Calculated properties

[DFT (PBE)] monoclinic ordered Ga0.5Al0.5Sb0.5As0.5 (space group Cm, #8), (2,2) superlattice (remark: doubtful: it includes the strain energy of another functional's geometry): E_f = -0.26 eV per atom
[PET-OMAD-S (machine-learned potential)] tetragonal ordered Mg0.5Cd0.5Se (space group I-42d, #122): E_f = -0.89 eV per atom